{"formula": "PrPt6B2", "sg": "P6/mmm", "xc": "r²SCAN+rVV10", "spin polarisation of the current, negative for the minority spin [%]": 0.0, "root-mean-square Fermi velocity [10⁵ m/s]": 7.95, "lowest plasma frequency of any direction [eV]": 5.09, "resistivity times mean free path [10⁻¹⁶ Ω m²]": 13.6, "resistivity times mean free path, along the best axis [10⁻¹⁶ Ω m²]": 13.4, "resistivity times mean free path, along the worst axis [10⁻¹⁶ Ω m²]": 13.9}
{"formula": "Lu3Ni3Pb2", "sg": "Cmcm", "xc": "r²SCAN+rVV10", "spin polarisation of the current, negative for the minority spin [%]": 0.0, "root-mean-square Fermi velocity [10⁵ m/s]": 4.72, "resistivity times mean free path [10⁻¹⁶ Ω m²]": 16.4, "resistivity times mean free path, along the best axis [10⁻¹⁶ Ω m²]": 10.5, "highest plasma frequency of any direction [eV]": 5.39}
{"formula": "PdTa2S6", "sg": "C2/m", "xc": "r²SCAN+rVV10", "spin polarisation of the current, negative for the minority spin [%]": 0.0, "root-mean-square Fermi velocity [10⁵ m/s]": 2.56, "lowest plasma frequency of any direction [eV]": 0.16, "resistivity times mean free path [10⁻¹⁶ Ω m²]": 227.5, "resistivity times mean free path, along the best axis [10⁻¹⁶ Ω m²]": 91.7, "highest plasma frequency [eV]": 1.30}
{"formula": "Ca7Zn4Ga4", "sg": "#44", "xc": "r²SCAN+rVV10", "spin polarisation of the current, negative for the minority spin [%]": 0.0, "root-mean-square Fermi velocity [10⁵ m/s]": 4.84, "lowest plasma frequency of any direction [eV]": 1.12, "resistivity times mean free path [10⁻¹⁶ Ω m²]": 19.5, "resistivity times mean free path, along the best axis [10⁻¹⁶ Ω m²]": 11.9, "resistivity times mean free path, along the worst axis [10⁻¹⁶ Ω m²]": 137.4}
{"formula": "CeNiBe", "sg": "#189", "xc": "PBE", "spin polarisation of the current, negative for the minority spin [%]": 0.0}
{"formula": "ScFeGe", "sg": "P-62m", "xc": "r2SCAN", "spin polarisation of the current, negative for the minority spin [%]": 0.0, "lowest plasma frequency of any direction [eV]": 0.49, "highest plasma frequency of any direction [eV]": 0.76, "resistivity times mean free path [10⁻¹⁶ Ω m²]": 164.9, "resistivity times mean free path, along the best axis [10⁻¹⁶ Ω m²]": 109.0, "resistivity times mean free path, along the worst axis [10⁻¹⁶ Ω m²]": 221.7}
{"formula": "ScCuBeP2", "sg": "#156", "xc": "r2SCAN", "spin polarisation of the current, negative for the minority spin [%]": 0.0}
{"formula": "LuTiB4", "sg": "#191", "xc": "r2SCAN", "spin polarisation of the current, negative for the minority spin [%]": 0.0, "lowest plasma frequency of any direction [eV]": 5.22, "highest plasma frequency of any direction [eV]": 5.71, "resistivity times mean free path [10⁻¹⁶ Ω m²]": 11.5, "resistivity times mean free path, along the best axis [10⁻¹⁶ Ω m²]": 10.9, "resistivity times mean free path, along the worst axis [10⁻¹⁶ Ω m²]": 12.9}